Relaxed structures from a DFT study of interstitial O near the interface of SiO2 on the polar faces of 4H-SiC

They can include metastable forms and reference structures, such as a clean host or a free molecule. Learned potentials proposed many of the starting structures, and made any amorphous part.

A periodic cell (C91H8O64Si120), relaxed in r2SCAN:
283
Lattice="11.0972 0 0 -0.4268 11.089 0 -0.8096 0.6209 25.9901" pbc="T T T"
C 4.066 4.629 0.594
C 3.155 7.624 0.64
C 7.944 1.042 0.739
C 4.914 1.638 0.653
C 0.955 5.303 0.734
C 6.141 6.865 0.715
C 8.258 9.029 0.704
C 10.835 0.113 0.763
C 1.877 2.386 0.771
C 10 3.052 0.786
C 7.02 3.893 0.79
C 9.164 6.069 0.82
C 0.166 8.29 0.807
C 5.287 9.816 0.79
C 2.299 10.56 0.763
Si 2.74 5.853 1.192
Si 3.614 2.893 1.271
Si 5.737 5.133 1.336
Si 4.861 8.087 1.345
Si 7.016 10.322 1.275
Si 1.444 0.663 1.383
Si 6.581 2.176 1.352
Si 0.592 3.579 1.387
Si 8.726 4.318 1.397
Si -0.241 6.587 1.44
Si 7.837 7.325 1.36
Si 1.878 8.818 1.35
Si 9.966 9.501 1.379
Si 4.017 11.043 1.365
Si 9.617 1.365 1.496
C 2.734 5.844 3.14
C 6.581 2.15 3.239
C 3.607 2.893 3.185
C 5.723 5.113 3.222
C 7.862 7.32 3.241
C 4.864 8.072 3.226
C 1.89 8.805 3.237
C 7.019 10.312 3.195
C 4.02 11.035 3.245
C 1.454 0.668 3.263
C 9.588 1.388 3.331
C 0.606 3.609 3.266
C 8.724 4.356 3.268
C -0.237 6.572 3.292
C 9.985 9.522 3.26
Si 2.326 4.124 3.832
Si 4.435 6.341 3.836
Si 6.578 8.571 3.843
Si 6.157 0.428 3.865
Si 3.17 1.174 3.867
Si 0.196 1.895 3.923
Si 8.285 2.631 3.894
Si 5.299 3.385 3.856
Si 10.433 4.843 3.896
Si 7.431 5.596 3.868
Si 1.481 7.072 3.859
Si 9.568 7.806 3.893
Si 3.592 9.306 3.87
Si 0.604 10.026 3.883
Si 8.712 10.751 3.9
C 2.331 4.123 5.74
C 4.442 6.342 5.736
C 6.578 8.564 5.741
C 6.157 0.415 5.757
C 3.171 1.169 5.766
C 0.188 1.895 5.796
C 8.285 2.63 5.773
C 5.302 3.378 5.752
C 10.431 4.848 5.773
C 7.433 5.596 5.755
C 1.48 7.073 5.752
C 9.572 7.807 5.773
C 3.595 9.302 5.763
C 0.608 10.028 5.776
C 8.711 10.754 5.78
Si 1.468 0.666 6.408
Si 9.567 1.393 6.39
Si 6.575 2.135 6.384
Si 3.601 2.89 6.392
Si 0.627 3.627 6.385
Si 8.717 4.359 6.379
Si 5.72 5.11 6.368
Si 2.75 5.843 6.388
Si -0.229 6.578 6.376
Si 7.854 7.327 6.37
Si 4.873 8.066 6.377
Si 1.894 8.797 6.393
Si 9.998 9.531 6.403
Si 7.003 10.277 6.401
Si 4.025 11.024 6.396
C 5.717 5.111 8.249
C -0.225 6.582 8.25
C 7.851 7.332 8.245
C 1.468 0.668 8.295
C 9.566 1.389 8.261
C 6.572 2.125 8.265
C 3.604 2.883 8.288
C 0.633 3.627 8.261
C 8.72 4.356 8.253
C 2.749 5.842 8.282
C 4.877 8.064 8.27
C 1.895 8.797 8.281
C 10 9.535 8.286
C 7.004 10.279 8.291
C 4.025 11.019 8.29
Si 6.982 3.857 8.845
Si 9.151 6.113 8.834
Si 7.864 0.916 8.923
Si 4.874 1.649 8.944
Si 1.899 2.399 8.926
Si 10.027 3.105 8.854
Si 4.025 4.607 8.92
Si 1.041 5.346 8.911
Si 6.154 6.831 8.896
Si 3.178 7.568 8.918
Si 0.187 8.301 8.907
Si 8.287 9.045 8.911
Si 5.299 9.783 8.929
Si 2.322 10.522 8.921
Si -0.675 11.265 8.915
C 10.037 3.092 10.711
C 6.974 3.846 10.695
C 9.151 6.117 10.681
C 7.869 0.92 10.832
C 1.898 2.406 10.828
C 4.03 4.606 10.823
C 1.041 5.343 10.815
C 6.156 6.828 10.793
C 3.184 7.572 10.819
C 0.184 8.295 10.797
C 8.287 9.043 10.804
C 5.301 9.782 10.833
C 2.319 10.523 10.807
C -0.678 11.272 10.805
C 4.873 1.645 10.87
Si 8.721 4.352 11.111
Si 1.464 0.673 11.415
Si 0.591 3.619 11.447
Si 5.761 5.09 11.4
Si 2.757 5.847 11.441
Si -0.267 6.559 11.402
Si 7.872 7.297 11.399
Si 1.887 8.8 11.427
Si 10.004 9.542 11.407
Si 7.012 10.277 11.449
Si 9.578 1.424 11.462
Si 6.597 2.161 11.461
Si 3.594 2.893 11.495
Si 4.891 8.059 11.472
Si 4.012 10.995 11.49
C 8.727 4.335 12.835
C 1.47 0.672 13.268
C 5.806 5.076 13.284
C 2.779 5.862 13.332
C -0.294 6.53 13.303
C 7.892 7.267 13.295
C 1.867 8.795 13.303
C 10.007 9.555 13.276
C 7.013 10.274 13.336
C 9.577 1.45 13.436
C 6.611 2.172 13.396
C 3.578 2.909 13.45
C 0.554 3.622 13.383
C 4.908 8.05 13.417
C 4.011 10.975 13.416
Si 7.629 5.433 13.814
Si 8.351 2.874 13.896
Si 10.19 4.786 13.854
Si 4.54 6.293 13.928
Si 1.415 7.065 13.891
Si 9.588 7.811 13.859
Si 0.606 10.047 13.899
Si 8.722 10.777 13.943
Si 6.164 0.421 13.972
Si 3.15 1.139 13.978
Si 0.221 1.878 13.996
Si 5.335 3.407 13.972
Si 2.246 4.187 13.974
Si 6.652 8.522 13.973
Si 3.544 9.208 14.047
C 8.717 4.402 15.159
H 1.263 7.13 15.338
O 9.529 7.94 15.492
O 0.645 10.224 15.546
O 6.074 0.417 15.59
O 2.946 1.012 15.613
O 0.442 1.696 15.636
O 5.477 3.616 15.609
O 2.017 4.492 15.568
O 4.749 6.152 15.566
O 6.974 8.554 15.609
O 8.719 10.512 15.574
O 3.309 8.914 15.665
Si 8.473 9.002 16.138
Si 1.49 0.571 16.224
H 8.707 4.436 16.245
Si 5.142 4.902 16.537
Si 2.35 5.114 17.012
Si 6.255 0.717 17.149
O 2.374 6.729 17.12
Si 3.037 8.221 17.122
O 7.535 1.693 17.318
O 3.82 4.571 17.414
O 4.942 1.478 17.734
O 6.24 5.255 17.666
O 8.732 8.95 17.708
O 1.604 0.43 17.839
O 4.49 8.15 17.819
O 6.053 10.369 17.876
O 1.331 4.383 18.044
O 10.004 1.399 18.065
O 2.046 9.103 18.056
Si 8.614 2.117 18.436
H -0.297 1.652 18.538
O 8.789 3.739 18.503
O 8.941 6.464 18.687
Si 5.548 9.033 18.65
Si 8.368 7.967 18.932
Si 1.455 10.323 18.938
O 6.755 8.029 19.041
Si 4.551 2.205 19.129
O 2.964 2.532 19.208
Si 5.877 5.039 19.274
O 5.419 3.503 19.443
Si 1.825 3.641 19.396
Si 8.726 5.05 19.463
O 0.036 10.042 19.655
O 8.04 1.538 19.845
H 4.879 5.976 19.766
O 4.846 9.536 20.006
O 7.255 5.167 20.123
O 0.559 2.968 20.155
O 2.363 5.007 20.166
O 2.494 10.651 20.162
O 4.947 1.152 20.276
O 9.024 8.574 20.266
O 9.849 4.866 20.613
Si 4.047 10.757 20.676
Si 10.048 9.696 20.805
Si 8.637 1.199 21.303
Si -0.468 3.609 21.271
O 9.192 10.991 21.273
O 2.925 4.722 21.499
O 9.581 2.471 21.707
O 1.085 6.708 21.875
O -0.271 9.032 22.062
O 4.515 10.695 22.229
O 7.348 0.982 22.275
Si 1.679 5.304 22.424
O 0.469 4.204 22.468
Si 0.158 7.671 22.795
Si 5.6 11.555 23.092
O 9.933 6.805 23.209
O 5.189 1.606 23.842
O 2.346 5.588 23.866
O 8.816 4.462 24.099
O 1.059 8.01 24.1
O 4.015 3.726 24.232
O 9.749 2.034 24.316
O 3.902 8.181 24.275
O 6.636 8.259 24.283
O 8.679 10.382 24.332
O 6.129 10.671 24.326
O -0.02 11.226 24.337
O 2.585 1.593 24.375
O 5.032 5.987 24.353
O 2.397 10.135 24.353
Si 9.55 5.889 24.482
Si 3.647 5.184 24.739
Si 4.032 2.226 24.758
Si 5.287 7.518 24.837
Si 2.415 8.576 24.786
Si 7.285 9.68 24.842
Si 1.479 11.321 24.912
Si 9.613 11.626 24.889
Si 8.783 3.124 25.049
O 7.43 2.144 25.33
O -0.138 5.683 25.297
O 8.498 6.766 25.357
H 0.999 3.02 25.665
H 6.237 4.514 25.685
H -0.659 8.864 25.702
H 4.442 10.445 25.688

A periodic cell (C91H8O64Si120, charge -2), relaxed in r2SCAN:
283
Lattice="11.0972 0 0 -0.4268 11.089 0 -0.8096 0.6209 25.9901" pbc="T T T"
C 4.051 4.64 0.491
C 3.171 7.634 0.647
C 7.953 1.042 0.735
C 4.919 1.632 0.654
C 0.963 5.303 0.722
C 6.15 6.868 0.704
C 8.269 9.028 0.703
C 10.844 0.111 0.766
C 1.876 2.385 0.759
C 10.004 3.049 0.788
C 7.024 3.889 0.776
C 9.178 6.063 0.812
C 0.175 8.291 0.811
C 5.297 9.818 0.791
C 2.309 10.562 0.763
Si 3.621 2.909 1.217
Si 2.752 5.853 1.153
Si 6.582 2.175 1.338
Si 5.72 5.129 1.272
Si 7.846 7.318 1.343
Si 4.872 8.086 1.334
Si 1.89 8.819 1.342
Si 7.026 10.322 1.264
Si 1.453 0.664 1.374
Si 0.597 3.582 1.375
Si 8.728 4.316 1.381
Si -0.233 6.584 1.427
Si 9.975 9.5 1.373
Si 4.024 11.046 1.359
Si 9.626 1.365 1.489
C 2.742 5.843 3.126
C 6.586 2.15 3.234
C 3.611 2.899 3.161
C 5.72 5.111 3.189
C 7.869 7.317 3.233
C 4.873 8.072 3.223
C 1.897 8.806 3.237
C 7.027 10.311 3.192
C 4.026 11.034 3.245
C 1.46 0.668 3.261
C 9.594 1.386 3.329
C 0.61 3.608 3.262
C 8.727 4.354 3.261
C -0.228 6.57 3.288
C 9.992 9.52 3.26
Si 5.301 3.387 3.835
Si 2.333 4.125 3.815
Si 7.428 5.592 3.847
Si 4.44 6.338 3.818
Si 1.49 7.07 3.847
Si 6.585 8.569 3.834
Si 6.163 0.428 3.857
Si 3.177 1.18 3.852
Si 0.202 1.895 3.916
Si 8.289 2.631 3.884
Si 10.437 4.842 3.886
Si 9.575 7.801 3.883
Si 3.599 9.305 3.864
Si 0.611 10.026 3.877
Si 8.718 10.749 3.895
C 5.305 3.378 5.742
C 2.335 4.123 5.734
C 7.434 5.593 5.744
C 4.446 6.34 5.728
C 1.486 7.071 5.748
C 6.583 8.563 5.737
C 6.162 0.414 5.754
C 3.176 1.17 5.759
C 0.193 1.895 5.794
C 8.289 2.629 5.769
C 10.435 4.847 5.768
C 9.577 7.805 5.77
C 3.6 9.301 5.762
C 0.613 10.028 5.775
C 8.716 10.752 5.779
Si 1.474 0.666 6.404
Si 9.571 1.393 6.386
Si 6.577 2.135 6.377
Si 3.605 2.89 6.385
Si 0.632 3.626 6.38
Si 8.719 4.359 6.371
Si 5.722 5.109 6.36
Si 2.755 5.841 6.381
Si -0.224 6.576 6.371
Si 7.857 7.324 6.363
Si 4.877 8.064 6.371
Si 1.899 8.796 6.39
Si 10.002 9.529 6.399
Si 7.007 10.275 6.397
Si 4.029 11.024 6.391
C 8.723 4.356 8.248
C 5.719 5.11 8.244
C -0.221 6.58 8.247
C 7.854 7.33 8.24
C 1.472 0.668 8.293
C 9.569 1.389 8.258
C 6.573 2.124 8.261
C 3.607 2.883 8.285
C 0.636 3.626 8.258
C 2.752 5.84 8.28
C 4.879 8.062 8.267
C 1.898 8.795 8.28
C 10.003 9.533 8.284
C 7.006 10.278 8.289
C 4.027 11.018 8.288
Si 6.984 3.856 8.842
Si 9.154 6.112 8.833
Si 7.866 0.916 8.922
Si 4.875 1.648 8.946
Si 1.903 2.399 8.929
Si 10.031 3.104 8.854
Si 4.026 4.605 8.922
Si 1.044 5.345 8.914
Si 6.156 6.829 8.895
Si 3.18 7.565 8.921
Si 0.19 8.299 8.908
Si 8.288 9.044 8.91
Si 5.3 9.782 8.929
Si 2.325 10.52 8.923
Si -0.672 11.264 8.914
C 10.041 3.092 10.711
C 6.976 3.845 10.691
C 9.153 6.117 10.68
C 7.87 0.919 10.829
C 1.9 2.406 10.829
C 4.03 4.604 10.825
C 1.042 5.341 10.818
C 6.157 6.828 10.79
C 3.184 7.568 10.823
C 0.185 8.293 10.797
C 8.287 9.042 10.803
C 5.301 9.781 10.832
C 2.32 10.519 10.809
C -0.676 11.271 10.802
C 4.873 1.643 10.873
Si 8.723 4.351 11.114
Si 1.466 0.672 11.419
Si 5.762 5.089 11.4
Si -0.266 6.558 11.411
Si 7.872 7.296 11.402
Si 1.887 8.796 11.437
Si 10.005 9.54 11.41
Si 9.579 1.423 11.466
Si 6.597 2.16 11.465
Si 3.594 2.894 11.512
Si 0.594 3.619 11.462
Si 2.756 5.842 11.459
Si 4.891 8.058 11.478
Si 7.011 10.277 11.454
Si 4.012 10.991 11.503
C 8.729 4.334 12.835
C 1.47 0.672 13.265
C 5.806 5.076 13.272
C 2.775 5.855 13.347
C -0.296 6.529 13.31
C 7.891 7.266 13.295
C 1.863 8.79 13.308
C 10.006 9.555 13.275
C 7.011 10.276 13.337
C 9.577 1.449 13.432
C 6.611 2.172 13.391
C 0.556 3.621 13.394
C 4.908 8.05 13.414
C 4.008 10.967 13.427
C 3.578 2.909 13.462
Si 7.627 5.43 13.815
Si 8.35 2.873 13.9
Si 10.189 4.783 13.864
Si 4.54 6.292 13.933
Si 1.414 7.06 13.914
Si 9.586 7.813 13.867
Si 0.606 10.049 13.907
Si 8.72 10.776 13.945
Si 6.16 0.424 13.988
Si 3.148 1.138 13.991
Si 0.223 1.873 14.005
Si 5.339 3.41 13.979
Si 2.242 4.188 14.039
Si 6.65 8.522 13.978
Si 3.536 9.192 14.077
C 8.713 4.401 15.16
H 1.26 7.118 15.361
O 9.521 7.947 15.495
O 0.641 10.228 15.544
O 6.067 0.444 15.596
O 2.936 1.008 15.615
O 0.433 1.679 15.632
O 5.516 3.639 15.598
O 2.008 4.473 15.617
O 4.777 6.166 15.551
O 6.976 8.559 15.606
O 8.72 10.513 15.57
O 3.285 8.855 15.674
H 8.7 4.432 16.246
Si 8.47 9.01 16.155
Si 1.485 0.572 16.255
Si 5.145 4.918 16.541
O 2.379 6.651 17.13
Si 6.254 0.732 17.174
Si 2.314 4.995 17.157
Si 3.011 8.143 17.154
O 7.585 1.643 17.306
O 3.857 4.54 17.403
O 6.23 5.314 17.659
O 8.732 8.979 17.719
O 4.956 1.496 17.757
O 4.486 8.125 17.812
O 6.028 10.354 17.845
O 1.191 11.476 17.845
O 10.094 1.667 18.113
O 2.034 9.063 18.065
O 1.424 4.205 18.178
Si 8.608 2.176 18.445
O 8.583 3.805 18.491
H -0.299 2.125 18.607
Si 5.527 9.03 18.641
O 8.912 6.5 18.671
Si 8.365 7.996 18.956
O 6.752 8.06 19.039
Si 1.451 10.292 18.956
Si 4.542 2.238 19.168
O 3.01 2.628 19.259
Si 5.823 5.049 19.259
O 5.536 3.474 19.418
Si 8.628 5.103 19.471
H 4.726 5.898 19.713
O 0.038 10.008 19.677
O 8.062 1.507 19.825
Si 1.945 3.773 19.886
O 4.829 9.529 19.991
O 7.16 5.325 20.127
O 0.455 2.993 20.184
O 1.815 5.401 20.233
O 2.494 10.641 20.163
O 4.981 1.136 20.275
O 9.01 8.605 20.291
O 9.688 4.866 20.625
Si 4.044 10.759 20.665
Si 10.063 9.701 20.854
Si 8.648 1.216 21.301
Si -0.53 3.663 21.291
O 9.216 11.014 21.3
O 2.575 3.724 21.533
O 9.49 2.516 21.757
Si 1.769 5.177 21.936
O 1.176 6.814 21.941
O -0.284 9.06 22.133
O 4.514 10.653 22.22
O 7.341 0.943 22.257
O 0.302 4.408 22.453
Si 0.206 7.664 22.812
Si 5.603 11.515 23.069
O 9.932 6.856 23.23
O 2.56 5.539 23.458
O 5.187 1.529 23.862
O 8.803 4.472 24.116
O 1.027 8.033 24.196
O 9.768 2.038 24.335
O 4.207 3.72 24.291
O 5.102 6.003 24.319
O 3.919 8.193 24.289
O 6.678 8.245 24.292
O 8.701 10.383 24.343
O 6.144 10.644 24.316
O -0.002 11.23 24.348
O 2.589 1.623 24.399
Si 9.602 5.88 24.45
O 2.428 10.149 24.361
Si 3.666 5.193 24.526
Si 4.058 2.221 24.744
Si 5.308 7.52 24.817
Si 2.42 8.58 24.781
Si 7.309 9.673 24.834
Si 1.501 11.335 24.903
Si 9.631 11.629 24.885
Si 8.791 3.13 25.04
O 7.44 2.142 25.329
O -0.099 5.633 25.294
O 8.565 6.765 25.365
H 0.986 3.022 25.654
H 6.237 4.497 25.671
H -0.642 8.862 25.707
H 4.452 10.449 25.688

A periodic cell (C91H8O64Si120, charge -1, net moment 1 μB), relaxed in r2SCAN:
283
Lattice="11.0972 0 0 -0.4268 11.089 0 -0.8096 0.6209 25.9901" pbc="T T T"
C 4.056 4.631 0.572
C 3.164 7.622 0.64
C 7.95 1.038 0.739
C 4.916 1.625 0.669
C 0.963 5.298 0.742
C 6.146 6.861 0.711
C 8.265 9.025 0.703
C 10.841 0.107 0.766
C 1.879 2.381 0.77
C 10.006 3.044 0.789
C 7.022 3.887 0.781
C 9.179 6.065 0.795
C 0.173 8.286 0.807
C 5.292 9.812 0.792
C 2.305 10.557 0.766
Si 2.747 5.847 1.183
Si 6.582 2.172 1.347
Si 3.619 2.899 1.254
Si 5.727 5.126 1.307
Si 7.844 7.316 1.342
Si 4.867 8.08 1.338
Si 1.887 8.813 1.344
Si 7.022 10.318 1.268
Si 1.45 0.66 1.379
Si 0.597 3.575 1.387
Si 8.729 4.315 1.377
Si -0.234 6.582 1.432
Si 9.973 9.495 1.375
Si 4.021 11.038 1.368
Si 9.623 1.36 1.494
C 2.738 5.842 3.141
C 6.585 2.147 3.239
C 3.609 2.891 3.181
C 5.724 5.109 3.209
C 7.869 7.314 3.231
C 4.869 8.068 3.224
C 1.895 8.801 3.236
C 7.024 10.307 3.193
C 4.024 11.029 3.25
C 1.458 0.664 3.263
C 9.592 1.383 3.331
C 0.609 3.603 3.269
C 8.727 4.354 3.257
C -0.232 6.569 3.289
C 9.99 9.517 3.26
Si 5.302 3.383 3.847
Si 2.331 4.122 3.826
Si 4.439 6.336 3.828
Si 6.583 8.566 3.834
Si 6.161 0.425 3.861
Si 3.174 1.173 3.862
Si 0.2 1.891 3.92
Si 8.289 2.63 3.885
Si 10.436 4.84 3.888
Si 7.431 5.591 3.854
Si 1.486 7.068 3.853
Si 9.572 7.8 3.885
Si 3.597 9.301 3.868
Si 0.609 10.022 3.878
Si 8.716 10.746 3.896
C 5.305 3.376 5.749
C 2.334 4.121 5.739
C 7.436 5.593 5.748
C 4.446 6.339 5.733
C 6.582 8.561 5.737
C 6.161 0.413 5.756
C 3.174 1.166 5.765
C 0.191 1.892 5.796
C 8.289 2.629 5.769
C 10.433 4.846 5.77
C 1.482 7.07 5.751
C 9.575 7.804 5.77
C 3.598 9.298 5.763
C 0.611 10.025 5.775
C 8.714 10.751 5.779
Si 1.472 0.663 6.404
Si 9.569 1.391 6.386
Si 6.578 2.134 6.378
Si 3.604 2.888 6.387
Si 0.63 3.624 6.38
Si 8.719 4.358 6.373
Si 5.723 5.107 6.362
Si 2.753 5.84 6.382
Si -0.227 6.575 6.371
Si 7.856 7.324 6.364
Si 4.877 8.063 6.372
Si 1.897 8.794 6.389
Si 10.001 9.528 6.399
Si 7.006 10.273 6.396
Si 4.028 11.021 6.392
C 8.721 4.355 8.25
C 5.72 5.109 8.245
C -0.223 6.58 8.247
C 7.853 7.33 8.242
C 1.47 0.666 8.293
C 9.567 1.388 8.258
C 6.574 2.124 8.262
C 3.606 2.881 8.285
C 0.634 3.625 8.258
C 2.751 5.84 8.28
C 4.88 8.062 8.267
C 1.897 8.796 8.279
C 10.002 9.533 8.284
C 7.006 10.277 8.29
C 4.027 11.017 8.288
Si 6.984 3.855 8.842
Si 9.153 6.111 8.831
Si 7.866 0.915 8.921
Si 4.876 1.647 8.941
Si 1.902 2.398 8.923
Si 10.028 3.103 8.851
Si 4.027 4.605 8.916
Si 1.043 5.345 8.907
Si 6.155 6.829 8.893
Si 3.18 7.567 8.914
Si 0.189 8.299 8.904
Si 8.288 9.044 8.909
Si 5.301 9.782 8.927
Si 2.324 10.521 8.918
Si -0.673 11.264 8.912
C 10.037 3.091 10.709
C 6.975 3.845 10.693
C 9.151 6.116 10.679
C 7.869 0.92 10.832
C 1.9 2.406 10.824
C 4.032 4.605 10.819
C 1.042 5.342 10.811
C 6.156 6.827 10.791
C 3.185 7.573 10.814
C 0.184 8.294 10.795
C 8.286 9.043 10.804
C 5.302 9.782 10.832
C 2.32 10.522 10.805
C -0.677 11.272 10.802
C 4.875 1.644 10.868
Si 8.722 4.351 11.111
Si 1.465 0.672 11.413
Si 0.591 3.619 11.444
Si 5.762 5.089 11.399
Si 2.759 5.848 11.436
Si -0.267 6.559 11.4
Si 7.872 7.296 11.398
Si 1.888 8.8 11.425
Si 10.004 9.541 11.407
Si 9.578 1.422 11.463
Si 6.597 2.161 11.463
Si 3.596 2.892 11.494
Si 4.891 8.059 11.471
Si 7.011 10.278 11.453
Si 4.013 10.994 11.491
C 8.727 4.334 12.834
C 1.469 0.673 13.262
C 5.806 5.077 13.28
C 2.78 5.864 13.321
C -0.295 6.53 13.301
C 7.891 7.267 13.293
C 1.866 8.795 13.3
C 10.006 9.555 13.275
C 7.011 10.277 13.341
C 9.577 1.448 13.437
C 6.61 2.175 13.397
C 3.58 2.909 13.445
C 0.555 3.622 13.376
C 4.907 8.051 13.413
C 4.01 10.974 13.416
Si 7.629 5.433 13.814
Si 8.352 2.874 13.898
Si 10.191 4.785 13.853
Si 4.54 6.294 13.927
Si 1.416 7.064 13.887
Si 9.587 7.812 13.86
Si 0.606 10.048 13.899
Si 8.721 10.775 13.949
Si 6.159 0.426 13.983
Si 3.148 1.14 13.978
Si 0.223 1.877 13.994
Si 5.335 3.411 13.978
Si 2.249 4.189 13.967
Si 6.65 8.522 13.974
Si 3.542 9.207 14.052
C 8.718 4.401 15.159
H 1.264 7.129 15.333
O 2.026 4.504 15.548
O 9.525 7.938 15.491
O 0.642 10.228 15.543
O 6.051 0.444 15.597
O 2.941 1.011 15.609
O 0.445 1.697 15.629
O 5.475 3.631 15.611
O 4.751 6.162 15.559
O 6.971 8.549 15.607
O 8.717 10.503 15.577
O 3.303 8.908 15.664
Si 8.469 8.994 16.148
Si 1.487 0.573 16.233
H 8.71 4.434 16.246
Si 5.134 4.917 16.547
Si 2.328 5.102 17.015
O 2.361 6.723 17.108
Si 3.024 8.213 17.128
Si 6.205 0.731 17.169
O 7.482 1.704 17.351
O 3.808 4.58 17.408
O 6.223 5.286 17.674
O 8.723 8.931 17.715
O 4.879 1.465 17.753
O 4.479 8.145 17.82
O 1.175 11.511 17.84
O 6.025 10.367 17.857
O 9.987 1.464 18.016
O 1.296 4.346 17.985
O 2.036 9.102 18.054
H -0.35 1.754 18.537
Si 8.586 2.124 18.452
O 8.713 3.748 18.535
O 8.919 6.46 18.724
Si 5.529 9.04 18.651
Si 1.437 10.316 18.946
Si 8.353 7.964 18.957
Si 4.487 2.238 19.14
O 6.738 8.045 19.051
O 2.923 2.625 19.22
Si 5.849 5.042 19.286
O 5.44 3.489 19.399
Si 1.718 3.694 19.424
Si 8.694 5.048 19.514
O 0.017 10.022 19.649
H 4.816 5.954 19.756
O 8.078 1.489 19.859
O 0.422 2.887 20.025
O 4.822 9.563 19.992
O 7.212 5.198 20.151
O 2.469 10.647 20.173
O 4.886 1.183 20.291
O 9.001 8.584 20.285
O 1.988 4.953 20.353
O 9.81 4.838 20.654
Si 4.022 10.776 20.679
Si 10.067 9.664 20.837
Si 8.674 1.181 21.329
Si -0.437 3.582 21.259
O 9.228 10.968 21.327
O 9.59 2.459 21.742
O 1.241 6.722 21.845
O 3.456 4.627 21.941
Si 1.911 5.203 22.086
O -0.23 8.962 22.052
O 4.519 10.694 22.222
O 7.362 0.961 22.282
O 0.601 4.143 22.364
Si 0.266 7.589 22.76
Si 5.608 11.543 23.091
O 10.022 6.736 23.176
O 2.308 5.548 23.787
O 5.195 1.577 23.861
O 8.832 4.456 24.108
O 1.072 8.001 24.115
O 9.759 2.025 24.327
O 4.108 3.73 24.326
O 5.018 5.997 24.348
O 3.928 8.22 24.28
O 6.66 8.239 24.293
O 8.69 10.374 24.339
O 6.135 10.648 24.321
O -0.01 11.223 24.342
O 2.594 1.601 24.386
O 2.405 10.137 24.358
Si 9.607 5.871 24.463
Si 3.594 5.197 24.657
Si 4.048 2.221 24.77
Si 5.291 7.512 24.826
Si 2.426 8.57 24.776
Si 7.296 9.666 24.838
Si 1.491 11.324 24.91
Si 9.623 11.618 24.89
Si 8.794 3.119 25.048
O 7.44 2.137 25.332
O -0.111 5.642 25.317
O 8.564 6.777 25.337
H 0.999 3.025 25.663
H 6.221 4.502 25.676
H -0.647 8.857 25.702
H 4.443 10.443 25.69
